compound & system & theory & remark & result \\
\hline
thermal ALD of Rh on Rh(111) using Rh(EtCp)(COD) followed by O$_3$ & doses: 10 Pa for 2 s then 100 Pa for 10 s, with 5 s purges, cod: 1,5-cyclooctadiene & a mean-field microkinetic model on optB88-vdW//rev-vdW-DF2 (worse than guessing on published processes) & this model missed its lab check; the model has no sink for the precursor's carbon, so any that stays limits growth; no growth of Rh, with solid RhO2 favoured; that may be false, as this functional puts deposition too far uphill & net areal density of Rh atoms added per cycle at 100 °C 0.00 atoms/nm²; net areal density of Rh atoms added per cycle at 200 °C 0.00 atoms/nm² \\
AB-type thermal ALD process (A = CpRh(CO)2, B = SiH$_3$CH$_3$) for RhSi on Si-terminated RhSi(011) in the MnP structure (lattice constants b < a < c) & doses: 10 Pa for 2 s then 100 Pa for 10 s, with 5 s purges & a mean-field microkinetic model on RPBE//rev-vdW-DF2 (worse than guessing on published processes) & this model missed its lab check; the model has no sink for the precursor's carbon, so any that stays limits growth; no growth of RhSi, with solid C favoured; that may be false, as this functional puts deposition too far uphill & net areal density of Rh atoms added per cycle at 200 °C 0.00 atoms/nm²; net areal density of Si atoms added per cycle at 200 °C 0.00 atoms/nm²; net areal density of Rh atoms added per cycle at 300 °C 0.00 atoms/nm²; net areal density of Si atoms added per cycle at 300 °C 0.00 atoms/nm² \\